crystal & symmetry & functional & result \\
\hline
LaPtGa & Pnma & r²SCAN & gallium 4s occupation number per atom 1.2; centroid of the occupied Ga 4s PDOS (EF = 0) -6.45 eV; gallium 4p occupation number per atom 2.0; centroid of the occupied Ga 4p PDOS (EF = 0) -2.70 eV \\
CaLaIrGa & Amm2, #38 & r²SCAN & lanthanum 5d occupation number per atom 2.3; centroid of the occupied La 5d PDOS (EF = 0) -2.27 eV; lanthanum 4f occupation number per atom 0.2; centroid of the occupied La 4f PDOS (EF = 0) -1.74 eV; iridium 5d occupation number per atom 8.1; centroid of the occupied Ir 5d PDOS (EF = 0) -2.44 eV \\
Fe₃Ni & P4/mmm, #123 & r²SCAN & iron 3d occupation number per atom 6.7; centroid of the occupied Fe 3d PDOS (EF = 0) -2.74 eV; nickel 3d occupation number per atom 8.8; centroid of the occupied Ni 3d PDOS (EF = 0) -2.37 eV \\
Pd8Ga2Sn & C2/m & r²SCAN & tin 5s occupation number per atom 1.3; centroid of the occupied Sn 5s PDOS (EF = 0) -8.12 eV; tin 5p occupation number per atom 2.5; centroid of the occupied Sn 5p PDOS (EF = 0) -3.93 eV \\
C₈H₂₄AsGaSi₂ & P1̄, #2 & r²SCAN+rVV10 & gallium 4s occupation number per atom 0.9; centre of gravity of the occupied Ga 4s states with respect to the top of the valence band -5.55 eV; gallium 4p occupation number per atom 1.6; silicon 3p occupation number per atom 2.0; carbon 2p occupation number per atom 3.7; centre of gravity of the occupied C 2p states with respect to the top of the valence band -4.17 eV \\
V2CuAl & I4/mmm & r²SCAN & vanadium 3d occupation number per atom 4.0; centroid of the occupied V 3d PDOS (EF = 0) -1.50 eV; copper 3d occupation number per atom 9.6; centroid of the occupied Cu 3d PDOS (EF = 0) -3.48 eV; aluminum 3p occupation number per atom 2.6; centroid of the occupied Al 3p PDOS (EF = 0) -3.07 eV \\
C₃H₁₀N₁₀O & P1̄, #2 & r²SCAN+rVV10 & nitrogen 2p occupation number per atom 3.4; centre of gravity of the occupied N 2p states with respect to the top of the valence band -5.24 eV \\
La₂MnPd₃As₄ & P4̄m2, #115 & r²SCAN & lanthanum 5d occupation number per atom 2.1; centroid of the occupied La 5d PDOS (EF = 0) -2.99 eV; lanthanum 4f occupation number per atom 0.2; centroid of the occupied La 4f PDOS (EF = 0) -1.93 eV; manganese 3d occupation number per atom 5.5; centroid of the occupied Mn 3d PDOS (EF = 0) -3.25 eV \\